DFT results

1. Fe5Si in P-62m, +1% (0001) biaxial strain: OFR2 calculated Eg 0.0 eV
2. PbZn2SnSe4 in Pmmm, on the lattice of PbZn2SnS4: revTPSS calculated Eg 0.0 eV
3. ordered RbK0.5Na0.5CuSb in Pm, constrained to the Rb2KNaCu2As2 lattice: HSE calculated Eg 1.6 eV
4. Au4RbFr3 in Pmmm: HSE calculated Eg 1.0 eV
5. CuFeSr2O4 in C2/m, at a pressure of 1.5 GPa: PBE0 calculated Eg 3.3 eV
6. CoRuSi4 in R-3m, at a pressure of 20 GPa: TPSS calculated Eg 0.0 eV
7. C8H18N2O4 in C2/m, at a pressure of 2 GPa: GW (G0W0@r²SCAN) calculated Eg 8.0 eV
8. AuKSe2O8 in P-1: HSE calculated Eg 3.9 eV
9. InTi2BaO6 in Cm: r²SCAN calculated Eg 0.6 eV
10. Pb4GeS4Se in R3m: HSE calculated Eg 0.8 eV
11. Al7NiRh2Ir4 in C2/m: HISS calculated Eg 0.0 eV
12. Ni3Ti5 in P4/mmm: TPSS calculated Eg 0.0 eV